First-principles data

- monolayer PbGeSSe in the SnS structure (Ge, S above, Pb, Se below), concerted switching of the whole cell at fixed lattice vectors, s the path length through all atomic coordinates: r2SCAN+rVV10 (remark: not checked against measurements) ΔE(s = 0 → 0.17 Å) 32.5 meV per 4-atom cell, ΔE(s = 0 → 0.32 Å) 109.7 meV per 4-atom cell, ΔE(s = 0 → 0.48 Å) 209.1 meV per 4-atom cell, ΔE(s = 0 → 0.62 Å) 288.5 meV per 4-atom cell, ΔE(s = 0 → 0.77 Å) 338.9 meV per 4-atom cell, ΔE(s = 0 → 0.98 Å) 261.6 meV per 4-atom cell